Calculations on the reaction Si-O + HCl → Si-Cl + H-O of one molecule with one Si-O bond in carbon-doped oxide (SiCOH) with two CH3 for every three Si (amorphous Si₂₇C₁₈O₄₅H₅₄ model) (attack at the Si of one SiO4 unit, 1.62 Å bond taken as typical, leaving O shared by 2 Si with a bridging angle of 139°) with r2SCAN+rVV10 (remark: the glass is a bond-switching model) yield a ZPVE contribution to the reactant-complex energy (w.r.t. the infinitely separated molecule and glass) of 0.05 eV and a ZPE-corrected minus uncorrected reaction energy (both measured from the free gas and the empty glass) of 0.13 eV.

With r2SCAN+rVV10, we obtain for the reaction Si-O + HF → Si-F + H-O of one molecule with one Si-O bond in amorphous SiO2 of ordinary density, built by bond switching (at one 1.62 Å bond picked for a low transition state, with the attacked Si bonded to 4 O, and the leaving O to 2 Si at an angle of 122° to the bond) (remark: the glass is a bond-switching model) a ZPVE contribution to the reactant-complex energy (w.r.t. the infinitely separated molecule and glass) of 0.07 eV.

With r2SCAN+rVV10, we obtain for the reaction Si-N + H2O → Si-OH + H-N of one molecule with one Si-N bond in hydrogenated amorphous silicon carbonitride (SiCN:H) with 39% H (modelled as Si36N22C28H54) (at one 1.72 Å bond picked as typical, with the attacked Si bonded to 4 N, and the leaving N to 3 Si at angles of 120° and 127° to the bond) (remark: the glass is a bond-switching model) a ZPVE contribution to the reactant-complex energy (w.r.t. the infinitely separated molecule and glass) of 0.06 eV.

Calculations on the reaction Si-H + HF → Si-F + H2 of one molecule with one Si-H bond in hydrogenated amorphous silicon-carbon alloy (a-SiC:H) with 42 at.% H (model composition Si₄₀C₄₄H₆₀) (for one reaction site picked to give a low-energy product, where H bonded to 1 Si is displaced from Si bonded to 1 H and 3 C, breaking a 1.5 Å bond) with r2SCAN+rVV10 (remark: the glass is a bond-switching model) yield a ZPVE contribution to the reactant-complex energy (w.r.t. the infinitely separated molecule and glass) of 0.05 eV, a ZPE(TS) − ZPE(free gas) − ZPE(empty glass) of -0.03 eV and a ZPVE correction to the reaction energy (free molecule and guest-free glass as reactants, by-product released to the gas phase) of -0.14 eV.